{"formula": "Al9 La1 Y2", "sg": "C2/m, monoclinic", "case": "neutral aluminum vacancy (VAl) (site 3 of 3), 36-site supercell, all Δμ = 0 relative to the elemental phases", "xc": "optB88-vdW", "remark": "doubtful: it includes the strain energy of another functional's geometry", "energy of formation [eV]": 1.1}
{"formula": "As2 Ba1 La1 Pd2", "sg": "P3̄m1, trigonal", "case": "neutral interstitial oxygen atom (Oᵢ), 24-site supercell, all Δμ = 0 relative to the elemental phases", "xc": "PBEsol", "energy of formation [eV]": -2.5}
{"formula": "Au3 Cu2 In3 Pd1", "sg": "P6̄2m, hexagonal", "case": "neutral copper vacancy (VCu), 27-site supercell, all Δμ = 0 relative to the elemental phases", "xc": "N12", "remark": "doubtful: it includes the strain energy of another functional's geometry", "energy of formation [eV]": 0.3}
{"formula": "In5GaS8", "sg": "I-4", "case": "neutral S vacancy (next to 4 In), 28-atom cell, from the pure elements", "xc": "PBEsol", "energy of formation [eV]": 1.2}
{"formula": "Hf4 N6 Ti1 Zr1", "sg": "P3, trigonal", "case": "neutral native nitrogen interstitial (Nᵢ), 36-site supercell, all Δμ = 0 relative to the elemental phases", "xc": "PBEsol", "energy of formation [eV]": 2.8}
{"formula": "Ba3 O7 Ta2", "sg": "I4/mmm, tetragonal", "case": "neutral interstitial carbon atom (Cᵢ), 24-site supercell, all Δμ = 0 relative to the elemental phases", "xc": "HSE06", "remark": "doubtful: it includes the strain energy of another functional's geometry", "energy of formation [eV]": 1.8}
{"formula": "BaNb5O8", "sg": "P4/m", "case": "neutral Nb interstitial, 28-atom cell, from the pure elements", "xc": "r2SCAN", "energy of formation [eV]": 7.7}
{"formula": "Co1 Ni3 Si4 Zr2", "sg": "P4̄m2, tetragonal", "case": "neutral cobalt on the zirconium site (CoZr), 40-site supercell, all Δμ = 0 relative to the elemental phases", "xc": "MACE-MPA-0 (machine-learned potential)", "energy of formation [eV]": 4.0}